PBEsol ΔSCF on r2SCAN+rVV10 geometries run on clean α-Al2O3(1-102), surface Al atom (bonded to 5 O, and to O of the adsorbate; 0.2 Å below the adsorbate-free surface's top heavy atom) beside intact adsorbed EtOH, surface coverage 0.82 nm⁻² (remark: its calibration, in a metal, may not carry over) finished: EB(Al 2p3/2) (adsorbate-free surface E_vac = 0, calibrated to one experimental line) = 79.08 eV
r2SCAN ΔSCF on r2SCAN+rVV10 geometries run on AlN(0001) with 3/4 ML of F (1 ML = one per top-layer Al atom), surface Al atom (bonded to 3 N and F; 1.8 Å below the adsorbate-free surface's top heavy atom; one of 3 alike) beside reacted SiMe3Cl (split into C3H9Si (on F) and Cl (on Al)), surface coverage 1.00 nm⁻² (remark: its lab check passed, but had no case like this; the slab has an unscreened polarization field; the slab's own field lowers the top's lines by roughly 0.55 eV against the substrate's; its calibration, in a metal, may not carry over; other products may be lower) finished: EB(Al 2p3/2) (adsorbate-free surface E_vac = 0, calibrated to one experimental line) = 80.97 eV